First-principles data

LiNbO3-type ZnTiO3 [R3c, no. 161] was studied in r²SCAN shifted to the HSE06 gap, where its refractive index at long wavelengths equals 2.22, its electronic permittivity equals 4.94, its refractive index at 589 nm equals 2.29, its birefringence at long wavelengths equals 0.114, its birefringence at 589 nm equals 0.123 and its Abbe number equals 24.